Computed values

transition-state theory on optB88-vdW//r2SCAN+rVV10 run on amorphous SiO₂ film surface with an areal OH density of 4.1/nm², reaction O-[C5H13O2Si]* + Ru(EtCp)(dmpd) → O-Ru(EtCp)* + [C5H13O2Si]dmpd (Ru(EtCp)(dmpd) = (2,4-dimethylpentadienyl)(ethylcyclopentadienyl)ruthenium) at a full inhibitor layer of trimethoxy(propyl)silane (bound by Si(nPr)(OMe)3 + H* → SiC5H13O2* + CH4O; 2.8 per nm²), less one molecule per cell,, 1.45 nm² cell, gas at 10 Pa (remark: not checked against measurements; a higher saddle may lie on the way; from a constrained structure, not a true saddle; one patch of a glass that a learned potential made; the separated products may be too high; the slab has a lower form; with estimated vibrations) finished: log10 of the net rate per site in s⁻¹, ignoring competing reactions (150 °C) = -28.8, log10 of the net rate per site in s⁻¹, ignoring competing reactions (250 °C) = -22.6, log10 of the net rate per site in s⁻¹, ignoring competing reactions (350 °C) = -18.4